Simulation summary

We ran r²SCAN+rVV10 shifted to the HSE06 gap on Cs2RaI4 in C2/m and found that its real part of the refractive index at 589 nm with the electric field 21° off the a axis is 1.85, its index of refraction for b-polarized light (589 nm) is 1.87 and its refractive index at 589 nm at 45° to the c axis is 1.87.